Simulation summary

With r2SCAN, we obtain for Sc₂Fe₃Ir (#194) an elastic constant (C11) of 226 GPa, an elastic constant (C12) of 82.9 GPa, an elastic constant (C13) of 69.8 GPa, an elastic constant (C33) of 255 GPa and an elastic constant (C44) of 69.0 GPa.
With r²SCAN+rVV10, we obtain for Ba₃NbAs₃O (#62) an elastic constant (C44) of 8.4 GPa, an elastic constant (C55) of 15.7 GPa and an elastic constant (C66) of 11.5 GPa.
With r2SCAN, we obtain for Y₂PtCu₄Ga₃ (#115) an elastic constant (C11) of 134 GPa, an elastic constant (C12) of 91.7 GPa, an elastic constant (C13) of 107 GPa, an elastic constant (C33) of 155 GPa, an elastic constant (C44) of 34.6 GPa and an elastic constant (C66) of 38.3 GPa.
Calculations on NiPdTaTe3 (P21/m) with r²SCAN+rVV10 yield an elastic constant (C44) of 36.9 GPa, an elastic constant (C55) of 19.9 GPa, an elastic constant (C66) of 15.2 GPa, an elastic constant (C15) of 5.4 GPa, an elastic constant (C25) of 11.5 GPa and an elastic constant (C35) of 24.7 GPa.